Simulation summary

threefold vacancy in HfO2, 4 nm on 3.85 nm of SiO2 was studied in r²SCAN (Freysoldt), where its E_B equals 0.000 eV, its memory window width equals 4.10 V, its log10 retention time (s) equals 10.3 and its base-10 logarithm of the erase time t_erase in s equals 0.0495.